## Li4RhIrO6 (C2)
r2SCAN shifted to the HSE06 gap results
refractive index at 589 nm (along b): 1.60
refractive index at 589 nm (at 6° from a): 1.85
refractive index at 589 nm (nearly perpendicular to the ab plane): 1.72

## monoclinic Ba$_3$Sc$_2$Ge$_4$O$_{14}$ (C2, No. 5)
r2SCAN shifted to the HSE06 gap results
refractive index at 589 nm (at 17° from a): 1.82
refractive index at 589 nm (along b): 1.82
refractive index at 589 nm (at 16° from c): 1.87

## Pb2PaMoO6 (C2/m)
r2SCAN+U shifted to the HSE06 gap results
refractive index at 589 nm (at 38° from c): 2.69
refractive index at 589 nm (at 28° from b): 2.74
refractive index at 589 nm (at 12° from a): 2.87

## K2CoTiS4 (Fddd)
r2SCAN+rVV10 shifted to the HSE06 gap results
refractive index at 589 nm (along a): 2.52
refractive index at 589 nm (along b): 2.12
refractive index at 589 nm (along c): 2.06

## orthorhombic Ba$_2$MgNpS$_5$ (barium magnesium neptunium sulfide) (Cmc2$_1$, No. 36)
r2SCAN+rVV10 shifted to the HSE06 gap results
refractive index at 589 nm (along a): 2.42
refractive index at 589 nm (along b): 2.45
refractive index at 589 nm (along c): 2.29

## trigonal Ca$_2$Mg(CO$_3$)$_3$ (P31c, No. 159)
r2SCAN shifted to the HSE06 gap results
refractive index at 589 nm (across c): 1.69
refractive index at 589 nm (along c): 1.52

## triclinic C$_{22}$H$_{24}$Er$_2$O$_{16}$ (P$\bar{1}$, No. 2)
r2SCAN+rVV10 shifted to the HSE06 gap results
refractive index at 589 nm (at 12° from a): 1.58
refractive index at 589 nm (at 30° from b): 1.82
refractive index at 589 nm (at 36° from c): 1.84

## rhombohedral SrB$_2$TeO$_6$ (R$\bar{3}$, No. 148)
r2SCAN shifted to the HSE06 gap results
refractive index at 589 nm (across c): 2.10
refractive index at 589 nm (along c): 1.95